Computed values

At the HSE level, C replacing O near the interface of an amorphous SiO2 layer on amorphous InGaZnO4 (depth in a-InGaZnO4 = 1.7 Å, relative to interface 1) (remark: one site in one model; one charge is only metastable; the glass itself may hold the carrier; this method missed its lab check) shows a thermodynamic transition level ε(0/-1) relative to the valence band maximum of amorphous InGaZnO4 of 2.79 eV and a thermodynamic transition level ε(-1/-2) relative to the valence band maximum of amorphous InGaZnO4 of 3.15 eV. At the TASK level, O_i near the a-Al2O3/a-InGaZnO4 interface (distance to interface 2 = 0.9 Å, in a-Al2O3, CN(O) = 2 at q = +2, CN(Al) = 3 at q = -2) (remark: one site in one model; the glass itself may hold the carrier; not converged with the cell's size; its depth differs with its charge; the same calculation in HSE06 missed its lab check) shows a thermodynamic transition level ε(+1/0) relative to the valence band maximum of amorphous InGaZnO4 of 0.51 eV. According to HSE, defect complex of an oxygen vacancy and an added chlorine atom near the a-HfO2/a-InGaZnO4 heterointerface (depth in a-HfO2 = 5.7 Å, relative to interface 1) (remark: one site in one model; a metastable level; the defect moves or rebonds away from this site; includes a wider rearrangement of the stack; this method missed its lab check) has a thermodynamic transition level ε(+2/+1) relative to the valence band maximum of amorphous InGaZnO4 of 1.26 eV.